Computed values

At the PBEsol level, neutral interstitial gallium in triclinic InGaAl2Se6 (P1, No. 1) (30-atom host supercell, chemical potentials taken from the elemental phases) (remark: doubtful) shows a defect formation enthalpy ΔH_f of 0.90 eV.
At the MACE-MPA-0 (machine-learned potential) level, trigonal Ga2PSb (P3m1, No. 156) shows a cell volume per atom of 25.5 Å3/atom.
At the HSE03 level, trigonal Ba2PbTi3O9 (P3m1, No. 156) (remark: doubtful: it includes the strain energy of another functional's geometry) shows an enthalpy of mixing ΔH_mix from the R3m end members BaTiO3 and PbTiO3 of 3.245 meV/atom.
According to r2SCAN, a neutral nitrogen vacancy (3-fold site) in monoclinic NaSi2N3 (Cm, No. 8) (36-atom host supercell, chemical potentials taken from the elemental phases) (remark: doubtful) has a defect formation enthalpy ΔH_f of 6.05 eV.
According to SevenNet-l3i5 (machine-learned potential), a (100) slab of tetragonal YTaO4 (yttrium tantalate) (I-4m2, No. 119) (slab thickness = 6.0 Å) has a surface energy γ of 0.81 J/m².
According to PBEsol, substitutional silver on the cadmium site in monoclinic LiCdPO4 (C2, No. 5) ((110)-oriented, in-plane biaxial strain of +1.6%, 1 of 5 sites doped) has a total magnetic moment per cell of 1 μB and a maximum site-projected spin moment of 0.359 μB.
According to PET-OMat-S+D3(BJ) (machine-learned potential), the (001) surface of orthorhombic LaScO3 (Pnma) (8.5 Å film) has a surface energy γ of 1.44 J/m².
According to PBEsol, trigonal YGaIn4N6 (P-3m1, No. 164) has a D_calc of 7.867 g/cm³, an avg. NN distance r_NN of 2.299 Å, a cell length a of 3.284 Å, a unit cell dimension c of 15.86 Å, an average nearest-neighbor distance around Y (CN = 6) of 2.342 Å and an average nearest-neighbor distance around Ga (CN = 6) of 2.217 Å.
At the PBEsol level, a (100) slab of monoclinic PtNi6 (C2/m, No. 12) (slab thickness = 5.0 Å) shows a calculated band-gap energy of 0.00 eV.
According to PBEsol, orthorhombic LiCu2F5 (Cmcm, No. 63) has a cell length a of 3.831 Å, a lattice parameter b of 10.29 Å, a unit cell dimension c of 9.723 Å, a D_calc of 3.968 g/cm³, an avg. NN distance r_NN of 1.912 Å and a minimum atomic pair distance r_min of 1.880 Å.
According to PBE, the (100) surface of Mg5CdO6 (C2/m) (9.2 Å film) has an electron affinity (EA) of 3.44 eV.
According to r2SCAN, a (0001) slab of hexagonal sodium phosphide (slab thickness = 8.8 Å) has an ionization potential (IP) of 2.69 eV.
At the PBE+D3(BJ) level, a freestanding sheet of rhombohedral In2TeSe (R3m, No. 160) (1-layer) (remark: doubtful) shows an ionization potential (IP) of 5.28 eV.
At the r2SCAN level, Cd substituting for Al (site 3 of 6) in GaAl6P7 (Cm) (1 in 18) shows a cell length a of 16.95 Å, a lattice parameter b of 3.877 Å, a unit cell dimension c of 9.520 Å, a mean distance between the dopant and its 4 nearest neighbours of 2.524 Å and a volumetric strain based on volume per atom of 0.943 %.
At the r2SCAN level, a (0001) slab of ilmenite-type nickel(II) titanate (slab thickness = 18.1 Å) (remark: not the ground state) shows a maximum site-projected spin moment of 1.612 μB.
At the PBE+D3(BJ) level, monoclinic TaSnS4 (P2/m, No. 10) shows a cell length a of 5.627 Å, a lattice parameter b of 3.514 Å, a unit cell dimension c of 6.462 Å, a D_calc of 5.562 g/cm³, an avg. NN distance r_NN of 2.488 Å and a lattice angle β of the conventional cell of 90.92 °.
According to optB88-vdW, a freestanding sheet of rucklidgeite (PbBi2Te4) (R-3m, No. 166) (2 layers thick) has an ionization potential (IP) of 5.32 eV.
At the PBEsol level, rhombohedral Pb2TeS (R-3m, No. 166) (-1.5% in-plane biaxial strain, (0001)-oriented (pseudocubic {111})) shows a calculated widest gap in the density of states around E_F of 0.343 eV and a calculated HOMO-LUMO gap of 0.343 eV.
At the r2SCAN+D3(BJ)-ATM level, a neutral silver vacancy (site 4 of 4) in orthorhombic Ag6InSn (Pmm2, No. 25) (32-atom host supercell, chemical potentials taken from the elemental phases) shows a defect formation enthalpy ΔH_f of 0.70 eV.
At the PBE level, a freestanding sheet of W2ZrMoSe8 shows a workfunction of 5.38 eV.
According to PBEsol, a (100) slab of orthorhombic InI (indium(I) iodide) (Cmcm, No. 63) (slab thickness = 4.7 Å) has a surface energy γ of 0.14 J/m².
At the r2SCAN+D3(BJ) level, tetragonal BeCdSn2P4 (I-4, No. 82) shows an E_form of -0.21 eV/atom.
At the PET-MAD-S 1.6 (machine-learned potential) level, a freestanding sheet of Al2InGaSe4 shows an enthalpy of mixing from the two-dimensional end members In3GaSe4 and Al3GaSe4 of the same structure type of -7.893 meV/atom.
At the MACE-MPA-0+D3(BJ) (machine-learned potential) level, orthorhombic Cu2InAlO4 (Pnnm, No. 58) shows a K_0 of 149 GPa.